Simulation summary

According to RPBE//rev-vdW-DF2, CH₃CH₂OH* dissociation to CH₃CHOH* + H* on CO/Mo(110) with 10.7 CO species/nm² (1.12 nm² cell) (remark: the reactant is unbound in this method, so this means little) has an intrinsic activation energy of the surface step, from the adsorbed reactant of 1.74 eV. According to harmonic transition-state theory on RPBE//rev-vdW-DF2, *CH₃CH(CH₃)CH₃ → *CH₃C(CH₃)CH₃ + *H on the Al/Ru-terminated RuAl(110) facet (remark: the reactant is unbound in this method, so this means little) has a base-10 logarithm of the forward reaction rate constant in s⁻¹ at 200 °C of 0.9, a base-10 logarithm of the forward reaction rate constant in s⁻¹ at 300 °C of 2.9 and a base-10 logarithm of the forward reaction rate constant in s⁻¹ at 400 °C of 4.3. According to optB86b-vdW on r2SCAN geometries, interstitial indium in HfN (hafnium nitride) [Fm3̄m] (remark: not checked against measurements; it pushes an atom of N off its site) has a heat of solution of In from bulk indium of 12.88 eV. According to PBEsol on HSE06 geometries, a complex of a fluorine-for-oxygen substitution and a fluorine-for-oxygen substitution in alpha-alumina (charge +1, spin 1/2, about C2 symmetry, nucleus: O with 4 Al at 1.80 to 1.99 Å, 1.8 Å from the atom with the most spin, mean of 2 alike, the higher in isotropic coupling's size of 2 such) (remark: this charge is never the stable one) has a ¹⁷O Fermi contact term of -16.6 MHz, a ¹⁷O anisotropic hfi parameter (A∥ − a)/2 of -1.10 MHz, a ¹⁷O quadrupole coupling constant of 2.48 MHz and a Voronoi spin population of the atom of 0.007 electrons. According to harmonic transition-state theory on r2SCAN+rVV10//rev-vdW-DF2, WO₂* → WO* + O* on Si-terminated tetragonal WSi₂(112) with 16.9 preadsorbed Si atoms/nm² (1.24 nm² cell) (remark: the same calculation in rev-vdW-DF2 missed its lab check on clean surfaces' barriers; the layer has a lower arrangement that the search missed; the surface itself rearranges) has a log10 of the reactive sticking coefficient at 300 °C of 0.0. According to r2SCAN+rVV10, the reaction Ge-O + NH3 → Ge-NH2 + H-O of one molecule with one Ge-O bond in a-GeO₂ (at one 1.75 Å bond picked for a low transition state, with the attacked Ge bonded to 4 O, and the leaving O to 2 Ge at an angle of 160° to the bond, in the product) (remark: a learned potential made the glass; the product is barely a minimum) has a Bader atomic charge Q of the attacked germanium centre of 2.42 e, a QTAIM charge of the leaving O atom of -1.31 e, an atoms-in-molecules (AIM) net charge of the molecule's nitrogen of -1.35 e and a q_Bader(transferred H) of 0.63 e. According to HSE06 ΔSCF on r2SCAN geometries, an O atom (neighbours Ga at 1.98 Å (which has 5 O), In at 2.19 Å (4 O), In at 2.26 Å (6 O), In at 2.30 Å (5 O); 2.63 Å from the defect) at an O vacancy holding one H (charge +1; as H on metal; the missing O was bonded to 3 In and 1 Ga; nearest metals In at 2.1 Å, In at 2.1 Å, Ga at 2.4 Å, In at 2.6 Å and In at 3.6 Å) in amorphous In-Ga oxide (In:Ga = 3:1) (remark: not checked against measurements; a learned potential made the glass; without the cell's charged background, about 0.2 eV higher per unit of positive charge) has a XPS chemical shift ΔE_b of the O 1s level relative to its mean in the defect-free film of 0.36 eV. According to r2SCAN+rVV10, one CH4 molecule in a-GeSe₂ (at one cell's lowest site, centred 3.45 Å from the nearest atom of the undisturbed glass, closest contact H to Se 2.98 Å, at rest) (remark: a learned potential made the glass) has a rigid-host harmonic ω_max of the guest of 3120 cm-1, a 2nd highest harmonic eigenfrequency of the guest with the glass immobilised of 3120 cm-1, a 3rd highest harmonic eigenfrequency of the guest with the glass immobilised of 3110 cm-1, a 4th highest harmonic normal-mode frequency of the gas species with the glass network fixed of 2980 cm-1, a 5th highest harmonic normal-mode frequency of the gas species with the glass network fixed of 1530 cm-1 and a 6th highest harmonic normal-mode frequency of the gas species with the glass network fixed of 1530 cm-1.